crystal & case & theory & remark & result \\
\hline
unsupported 4-cation-layer (001) slab cleaved from ferroelectric o-HfO₂ (Pca21) & polar axis along c, 1×2 supercell, 1 O²⁻ transferred from the negative to the positive surface per 52 Å² & r²SCAN on r²SCAN+rVV10 geometries & not checked against measurements; it may have no barrier to the lower form; rough, as the bare film leaves this phase; only metastable & total-energy difference from the pristine slab per charge pair introduced at the surfaces (negative = stabilizing) 3.007 eV \\
free-standing (100) slab of antipolar orthorhombic (Pbca) ZrO₂ with 6 cation layers & indexing cell 10.1 Å × 5.3 Å × 5.1 Å, HCl uptake of 2 per 27 Å² per side & one-shot HSE06 on r²SCAN+rVV10 orbitals and geometries & not checked against measurements; the bare film is only metastable & binding energy per adsorbed HCl relative to the pristine film (negative for favorable binding) -1.609 eV \\
unsupported 8-cation-layer (011) slab cleaved from ferroelectric o-Hf₀.₅Zr₀.₅O₂ (Pca21) & polarization along the c axis, alternating Hf/Zr layers, OH⁻ added to the positive side and H⁺ to the negative side, 1 of each per 37 Å² surface cell & HSE06 on r²SCAN+rVV10 geometries & not checked against measurements; the bare film is only metastable & adsorption energy ΔE_ads of H₂O on the bare slab, normalized per pair of surface charges added (negative if stabilizing) -2.582 eV \\